First-principles data

PBEsol run on ZrSc2N3 (space group P-3m1, #164) finished: lowest optical phonon frequency at Γ (imaginary shown as negative) = 165.6 1/cm
PET-OMat-S (machine-learned potential) run on Mn5Nb4Zr(101) surface (space group P4/mmm, #123), film 11.9 angstroms in thickness finished: surface formation energy = 2.53 J/m2
r²SCAN run on Pt2SnO6, neutral Pt vacancy in a sheet, 27 atoms/cell finished: highest spin magnetic moment among all atomic sites = 0.539 μB
HSE06 run on Zn3Au2Ni, (101)-oriented slab, thickness t ≈ 9 Å (ordered-cell indices) finished: E_vac − EF = 4.27 eV
HISS run on CdZn2BeSeTe3 (space group Cm, #8) finished: harmonic mean of the directional hole effective masses = 0.365 m₀, shear modulus (VRH average) = 25.73 GPa, Young's modulus E in the Hill approximation = 66.50 GPa, ω_max(Γ) of the simulation cell = 443.6 1/cm, ΔE_mix vs. Cm BeZn3SeTe3 and Cm BeCd3SeTe3 = 11.72 meV per atom, VRH Poisson's ratio = 0.292
r²SCAN run on GeSiCSn(010) surface (space group Pmm2, #25), film 16.9 angstroms in thickness finished: surface formation energy = 1.17 J/m2
r²SCAN run on wolframite-type MoMgO4 (space group P2/c, #13), substitutional Si on the Mg site, 12.5% Si doping finished: total spin moment per cell = 2 μB, highest spin magnetic moment among all atomic sites = 0.426 μB
HSE06 run on Y4PSe2S (space group P2/m, #10), substitutional Br on the S site, 1 out of 4 finished: electronic density of states near the Fermi level (within about 0.4 eV) = 0.328 states/eV per atom
PBEsol+SOC run on Ga8ZnNi6 (space group R-3, #148), neutral Ga self-interstitial, 30 atoms/cell finished: electronic density of states near the Fermi level (within about 0.4 eV) = 0.283 states/eV per atom
PBEsol run on AlIn5As6 (space group P31m, #157), neutral As vacancy (site 1 of 3), 36-atom cell, μi = μi(pure element) (remark: doubtful) finished: defect formation enthalpy ΔHf = 2.54 eV
HSE06 run on Nb3Ti5CN7 (space group Cm, #8), substitutional Zr on the Ti site (site 3 of 4), 1 out of 10 (remark: doubtful: it includes the strain energy of another functional's geometry) finished: ΔE_sub = 0.11 eV
MS-PBEl run on Mo2VReTe8 (space group Pmm2), Br substituting for Te (next to 2 Mo and 1 Re), 12.5% Br finished: electronic density of states near the Fermi level (within about 0.4 eV) = 0.388 states/eV per atom, spin polarization ratio near the Fermi energy = -17.43 %, highest spin magnetic moment among all atomic sites = 1.065 μB